Calculations on the reaction Al* + 3 F* + 3 SiH4(g) → Al vacancy + AlH3(g) + 3 SiH3F(g) at a top Al atom (originally bonded to 5 F) on amorphous AlF3 (1.39 nm² cell) with RPBE//r2SCAN+rVV10 (remark: r2SCAN+rVV10 missed its lab check on which materials etch; one site of one small amorphous model) yield an overall reaction energy, normalized per atom removed of 4.31 eV.
Calculations on the reaction Al* + 3 F* + 2 pyridine(g) → Al vacancy + AlF3(py)2(g) (py = pyridine) at a top Al atom (originally bonded to 3 F and 3 O) on fluorinated α-Al2O3(0001), with 10.2 F per nm² (in a rebuilt form of the surface, 1.37 nm² cell) with RPBE//r2SCAN+rVV10 (remark: not checked against measurements; the starting site has a lower form; the surface has many rebuilt forms, and lower ones may exist) yield an overall reaction energy, normalized per atom removed of 0.91 eV.